First-principles data

GeSi2As3 in C2/m, Vac_Si, atomic position 4i: 0.26, 0, 0.71
functional: r²SCAN+rVV10 with HSE06 band edges
remark: further charges may be stable
transition level above valence band (0/-1): 0.53 eV
transition level below conduction band (0/-1): 0.72 eV
transition level above valence band (-1/-2): 0.83 eV
transition level below conduction band (-1/-2): 0.42 eV

strontium diselenite(001) in P-1, terminated by O over Se
functional: r²SCAN
surface energy: 0.24 J/m²

BaAl2O(BO3)2 in R32, interstitial O
functional: r²SCAN with HSE06 band edges
zero phonon line (electron capture at charge 0): 3.32 eV
relaxation energy (electron capture at charge 0): 3.57 eV

YWN2 (yttrium tungsten nitride) in Pnma, (112) surface, terminated by N over N and YW
functional: r²SCAN
surface energy: 1.84 J/m²